DFT results

rev-vdW-DF2 predicts that solid Zn(Me)2 (molecular crystal, space group P21/c, 4 formula units per primitive cell) (remark: this method missed its lab check on differences between like compounds; melting and decomposition are ignored; this method overstates metal-organics' vapor pressures, on average over tenfold; this functional's sublimation energies depend on the pseudopotentials) has a log10 of the vapor pressure in Pa (-150 °C) of -3.2, a log10 of the vapor pressure in Pa (-100 °C) of 1.6, a log10 of the vapor pressure in Pa (-50 °C) of 4.1, a log10 of the vapor pressure in Pa (25 °C) of 6.3 and a sublimation temperature at a vapor pressure of 1 Torr of 182 K. r2SCAN+rVV10//rev-vdW-DF2 gives solid Ag(C10H10F7O2)(PEt3) (C10H10F7O2 has SMILES CC(C)(C)C(=O)C=C([O-])C(F)(F)C(F)(F)C(F)(F)F) (molecular crystal, space group Pbcn, 8 formula units per primitive cell) (remark: the same calculation in rev-vdW-DF2 missed its lab check on differences between like compounds; melting and decomposition are ignored; a very soft mode may overstate the entropy and pressure) a log10 of the vapor pressure in Pa (25 °C) of -7.8, a log10 of the vapor pressure in Pa (100 °C) of -2.4, a log10 of the vapor pressure in Pa (150 °C) of 0.2, a log10 of the vapor pressure in Pa (200 °C) of 2.1 and a sublimation temperature at a vapor pressure of 1 Torr of 473 K. r2SCAN-D4//rev-vdW-DF2 predicts that WSF4 (solid) (chain structure, space group Pca21, 8 formula units per primitive cell) (remark: the same calculation in rev-vdW-DF2 missed its lab check on differences between like compounds; melting and decomposition are ignored) has a log10 of the vapor pressure in Pa (-50 °C) of -2.3, a log10 of the vapor pressure in Pa (0 °C) of 0.7, a log10 of the vapor pressure in Pa (25 °C) of 1.9, a log10 of the vapor pressure in Pa (50 °C) of 2.8 and a sublimation temperature at a vapor pressure of 1 Torr of 304 K. PBE0-D4//rev-vdW-DF2 predicts that Pb(CH3COCHCOCH3)2 in solid form (molecular crystal, sp. gr. P21/c, Z(primitive) = 4) (remark: the same calculation in rev-vdW-DF2 missed its lab check on differences between like compounds; melting and decomposition are ignored; this method overstates metal-organics' vapor pressures, on average over tenfold) has a log10 of the vapor pressure in Pa (25 °C) of -2.9, a log10 of the vapor pressure in Pa (100 °C) of 1.2, a log10 of the vapor pressure in Pa (150 °C) of 3.1, a log10 of the vapor pressure in Pa (200 °C) of 4.5 and a sublimation temperature at a vapor pressure of 1 Torr of 397 K. r2SCAN-D4//rev-vdW-DF2 gives Sc(C5H5)3 (solid) (molecular crystal, space group P212121, 4 formula units per primitive cell, hypothetical packing copied from the Yb analogue) (remark: the same calculation in rev-vdW-DF2 missed its lab check on differences between like compounds; melting and decomposition are ignored; this method overstates metal-organics' vapor pressures, on average over tenfold) a log10 of the vapor pressure in Pa (25 °C) of -2.3, a log10 of the vapor pressure in Pa (125 °C) of 2.1, a log10 of the vapor pressure in Pa (175 °C) of 3.6, a log10 of the vapor pressure in Pa (225 °C) of 4.8 and a sublimation temperature at a vapor pressure of 1 Torr of 397 K. PBE0-D4//rev-vdW-DF2 predicts that MoOF4 (solid) (chain-like P21/c structure with a 8-formula-unit primitive cell) (remark: the same calculation in rev-vdW-DF2 missed its lab check on differences between like compounds; melting and decomposition are ignored) has a log10 of the vapor pressure in Pa (-75 °C) of -1.8, a log10 of the vapor pressure in Pa (-25 °C) of 1.5, a log10 of the vapor pressure in Pa (25 °C) of 3.7 and a sublimation temperature at a vapor pressure of 1 Torr of 261 K. rev-vdW-DF2 predicts that solid Sn(C4H10Se)2Cl4 (C4H10Se has SMILES CC[Se]CC) (molecular crystal, sp. gr. P21/c, Z(primitive) = 2) (remark: this method missed its lab check on differences between like compounds; melting and decomposition are ignored; this method overstates metal-organics' vapor pressures, on average over tenfold; this functional's sublimation energies depend on the pseudopotentials) has a log10 of the vapor pressure in Pa (25 °C) of -8.7, a log10 of the vapor pressure in Pa (175 °C) of 0.5, a log10 of the vapor pressure in Pa (225 °C) of 2.3, a log10 of the vapor pressure in Pa (275 °C) of 3.7 and a sublimation temperature at a vapor pressure of 1 Torr of 494 K. r2SCAN-D4//rev-vdW-DF2 gives solid C8H12O8Si (SMILES CC(=O)O[Si](OC(C)=O)(OC(C)=O)OC(C)=O) (molecular crystal, sp. gr. P-421c, Z(primitive) = 2) (remark: the same calculation in rev-vdW-DF2 missed its lab check on differences between like compounds; melting and decomposition are ignored) a log10 of the vapor pressure in Pa (25 °C) of -2.1, a log10 of the vapor pressure in Pa (75 °C) of 0.9, a log10 of the vapor pressure in Pa (125 °C) of 3.1, a log10 of the vapor pressure in Pa (175 °C) of 4.8 and a sublimation temperature at a vapor pressure of 1 Torr of 374 K. r2SCAN-D4//rev-vdW-DF2 predicts that solid Al(C7H9N)Cl3 (C7H9N has SMILES Cc1cncc(C)c1) (hypothetical P-1 molecular crystal with 2 formula units in the primitive cell, packing taken from the Ga analog) (remark: the same calculation in rev-vdW-DF2 missed its lab check on differences between like compounds; melting and decomposition are ignored; this method overstates metal-organics' vapor pressures, on average over tenfold; a very soft mode may overstate the entropy and pressure) has a log10 of the vapor pressure in Pa (25 °C) of -2.3, a log10 of the vapor pressure in Pa (100 °C) of 1.5, a log10 of the vapor pressure in Pa (150 °C) of 3.3, a log10 of the vapor pressure in Pa (200 °C) of 4.7 and a sublimation temperature at a vapor pressure of 1 Torr of 388 K. r2SCAN+rVV10//rev-vdW-DF2 gives solid Ru(C5H3BrI)(C5H5) (C5H3BrI has SMILES Brc1c[cH-]cc1I) (molecular crystal, space group P212121, 4 formula units per primitive cell, hypothetical packing copied from the Fe analogue) (remark: the same calculation in rev-vdW-DF2 missed its lab check on differences between like compounds; melting and decomposition are ignored) a log10 of the vapor pressure in Pa (25 °C) of -1.7, a log10 of the vapor pressure in Pa (50 °C) of -0.3, a log10 of the vapor pressure in Pa (100 °C) of 1.9, a log10 of the vapor pressure in Pa (150 °C) of 3.5 and a sublimation temperature at a vapor pressure of 1 Torr of 380 K. rev-vdW-DF2 gives solid Sn(C6H11S)4 (C6H11S has SMILES [S-]C1CCCCC1) (molecular crystal, sp. gr. P42/n, Z(primitive) = 2) (remark: this method missed its lab check on differences between like compounds; melting and decomposition are ignored; this method overstates metal-organics' vapor pressures, on average over tenfold; a very soft mode may overstate the entropy and pressure; this functional's sublimation energies depend on the pseudopotentials) a log10 of the vapor pressure in Pa (25 °C) of -10.3, a log10 of the vapor pressure in Pa (175 °C) of 0.4, a log10 of the vapor pressure in Pa (225 °C) of 2.5, a log10 of the vapor pressure in Pa (275 °C) of 4.2 and a sublimation temperature at a vapor pressure of 1 Torr of 489 K. r2SCAN+rVV10//rev-vdW-DF2 gives CdI2 (solid) (layered structure, space group P-3m1, 1 formula unit per primitive cell) (remark: the same calculation in rev-vdW-DF2 missed its lab check on differences between like compounds; melting and decomposition are ignored) a log10 of the vapor pressure in Pa (25 °C) of -12.8, a log10 of the vapor pressure in Pa (300 °C) of -0.2, a log10 of the vapor pressure in Pa (350 °C) of 0.9, a log10 of the vapor pressure in Pa (400 °C) of 1.8 and a sublimation temperature at a vapor pressure of 1 Torr of 694 K. r2SCAN+rVV10//rev-vdW-DF2 predicts that solid Ga2(C11H24Te2)Cl6 (C11H24Te2 has SMILES CC(C)(C)[Te]CCC[Te]C(C)(C)C) (molecular crystal, sp. gr. P-1, Z(primitive) = 2) (remark: the same calculation in rev-vdW-DF2 missed its lab check on differences between like compounds; melting and decomposition are ignored) has a log10 of the vapor pressure in Pa (25 °C) of -15.2, a log10 of the vapor pressure in Pa (275 °C) of 0.1, a log10 of the vapor pressure in Pa (325 °C) of 1.7, a log10 of the vapor pressure in Pa (375 °C) of 2.9 and a sublimation temperature at a vapor pressure of 1 Torr of 616 K. rev-vdW-DF2 gives solid W(C5H12N2S)(CO)5 (C5H12N2S has SMILES CN(C)C(=S)N(C)C) (molecular crystal, space group P21/c, 4 formula units per primitive cell) (remark: this method missed its lab check on differences between like compounds; melting and decomposition are ignored; this method overstates metal-organics' vapor pressures, on average over tenfold; this functional's sublimation energies depend on the pseudopotentials) a log10 of the vapor pressure in Pa (25 °C) of -4.1, a log10 of the vapor pressure in Pa (100 °C) of 0.5, a log10 of the vapor pressure in Pa (150 °C) of 2.6, a log10 of the vapor pressure in Pa (200 °C) of 4.2 and a sublimation temperature at a vapor pressure of 1 Torr of 412 K. PBE0-D4//rev-vdW-DF2 predicts that Cr(CO)6 (solid) (crystalline molecular solid, Pnma symmetry, primitive-cell Z = 4) (remark: the same calculation in rev-vdW-DF2 missed its lab check on differences between like compounds; melting and decomposition are ignored; this method overstates metal-organics' vapor pressures, on average over tenfold) has a log10 of the vapor pressure in Pa (-50 °C) of -1.4, a log10 of the vapor pressure in Pa (0 °C) of 1.7, a log10 of the vapor pressure in Pa (25 °C) of 2.8, a log10 of the vapor pressure in Pa (50 °C) of 3.7 and a sublimation temperature at a vapor pressure of 1 Torr of 283 K. r2SCAN-D4//rev-vdW-DF2 gives solid Co(cod)(C5H5) (molecular crystal, space group P21/c, 4 formula units per primitive cell) (remark: the same calculation in rev-vdW-DF2 missed its lab check on differences between like compounds; melting and decomposition are ignored; this method overstates metal-organics' vapor pressures, on average over tenfold; a very soft mode may overstate the entropy and pressure) a log10 of the vapor pressure in Pa (25 °C) of 0.3, a log10 of the vapor pressure in Pa (50 °C) of 1.5, a log10 of the vapor pressure in Pa (100 °C) of 3.4, a log10 of the vapor pressure in Pa (150 °C) of 4.9 and a sublimation temperature at a vapor pressure of 1 Torr of 338 K.